{"compound": "NbTe4", "space_group": "P4/mcc", "method": "r2SCAN+rVV10", "B0 [GPa]": 42}
{"compound": "InB3O6", "space_group": "Ibam", "method": "r2SCAN", "B0 [GPa]": 162}
{"compound": "Zr5Ru19P12", "space_group": "P-62m", "method": "r2SCAN", "B0 [GPa]": 251}
{"compound": "NaRu2GeN", "space_group": "Cmcm", "method": "r2SCAN", "B0 [GPa]": 139}